{"formula": "Pb5Se4Te (11-20)", "sg": "R-3m", "case": "d_slab = 4.4 Å", "xc": "LDA", "theoretical band gap [eV]": 1.35}
{"formula": "alpha-cristobalite SiO2", "sg": "P41212", "case": "(001) surface, 7.0 Å film", "xc": "PBE+D3", "theoretical band gap [eV]": 3.95, "experiment": "bulk SiO2 (phase not stated): band gap = 9.0 eV (indirect)"}